DFT results

With DFT (PBEsol), we obtain for monoclinic Be2Si2PSb3 (space group C2) (remark: without LO-TO splitting) a highest optical phonon frequency at Γ of 571 cm^-1.